rutile TiO2 (space group P42/mnm), Tc on Ti's site, charge +2, spin 1/2, about C2 symmetry, nucleus: Ti with 6 O at 1.87 to 2.04 Å, 3.04 Å from the atom with the most spin, mean of 2 alike; r2SCAN on HSE06 geometries (remark: hardly checked against measurements for such a metal; in a test radical the isotropic part was over 25% off the all-electron value); isotropic part of the ⁴⁷Ti hyperfine tensor: -12.4 MHz; ⁴⁷Ti anisotropic hyperfine coupling b (A∥ = a + 2b): -1.08 MHz